Simulation summary

Q: What does DFT-PBEsol give for Pu2InGa [P4/mmm]?
A: The elastic stiffness constant C<sub>33</sub> is 135.7 GPa, the elastic stiffness constant C<sub>44</sub> is 71.96 GPa, the maximum local spin moment is 5.061 μ_B, the ν<sub>H</sub> is 0.261, the longitudinal wave speed c<sub>L</sub> in a polycrystal is 3.051 km/s and the aggregate shear-wave velocity V<sub>S</sub> is 1.736 km/s.

Task: estimate the DFT-PBEsol result for HfW<sub>2</sub>N [P4/nmm].
Answer: elastic stiffness constant C<sub>33</sub> 520.5 GPa, elastic stiffness constant C<sub>44</sub> 129.5 GPa, ν<sub>H</sub> 0.285, longitudinal wave speed c<sub>L</sub> in a polycrystal 5.370 km/s, aggregate shear-wave velocity V<sub>S</sub> 2.944 km/s and Debye temperature derived from elastic moduli 408.6 K

Task: estimate the DFT-PBEsol result for V<sub>3</sub>NbMn<sub>2</sub> [P4/mmm].
Answer: elastic stiffness constant C<sub>33</sub> 257.8 GPa, elastic stiffness constant C<sub>44</sub> 69.34 GPa, ν<sub>H</sub> 0.365, longitudinal wave speed c<sub>L</sub> in a polycrystal 6.394 km/s, aggregate shear-wave velocity V<sub>S</sub> 2.950 km/s and Debye temperature derived from elastic moduli 423.4 K

Task: estimate the DFT-HSE06 result for LiAgIn2Se4 [I-4].
Answer: elastic stiffness constant C<sub>33</sub> 53.07 GPa, elastic stiffness constant C<sub>44</sub> 22.12 GPa, ν<sub>H</sub> 0.329, longitudinal wave speed c<sub>L</sub> in a polycrystal 3.448 km/s, aggregate shear-wave velocity V<sub>S</sub> 1.742 km/s and Debye temperature derived from elastic moduli 193.0 K